Calculations on cobalt dissolved at low concentration in SrAg4Sb2 in No. 166 with r2SCAN (remark: it replaces Ag) yield a solution energy E_sol at solute saturation of 1.50 eV, a ΔV of -6.9 Å³ per solute atom and a magnetic moment of the solute atom of 1.8 Bohr magnetons.
With r2SCAN, we obtain for a dilute Sn solute in Co2B in I4/mcm (remark: it replaces Co) a solution energy E_sol at solute saturation of 2.60 eV and a ΔV of 9.1 Å³ per solute atom.
Calculations on arsenic dissolved at low concentration in BaAg2Sn2 in No. 139 with r2SCAN (remark: it replaces Sn) yield a solution energy E_sol at solute saturation of 0.32 eV and a ΔV of -9.3 Å³ per solute atom.
With r2SCAN, we obtain for tin dissolved at low concentration in ScZrMo4 in No. 216 (remark: it replaces Mo) a solution energy E_sol at solute saturation of 1.86 eV and a ΔV of 6.3 Å³ per solute atom.
Calculations on sulfur dissolved at low concentration in NbAs in No. 109 with r2SCAN (remark: it replaces As) yield a solution energy E_sol at solute saturation of 0.15 eV and a ΔV of -3.9 Å³ per solute atom.
Calculations on iron dissolved at low concentration in orthorhombic Pt3Si with r2SCAN (remark: it replaces Si) yield a solution energy E_sol at solute saturation of 0.70 eV, a ΔV of 0.4 Å³ per solute atom and a magnetic moment of the solute atom of 3.5 Bohr magnetons.
Calculations on copper dissolved at low concentration in hexagonal Ta2N in No. 162 with r2SCAN (remark: it replaces Ta) yield a solution energy E_sol at solute saturation of 2.14 eV and a ΔV of -1.5 Å³ per solute atom.
With r2SCAN, we obtain for dilute boron incorporated on the nitrogen sublattice in δ1-MoN a solution energy E_sol at solute saturation of -0.12 eV and a ΔV of 1.4 Å³ per solute atom.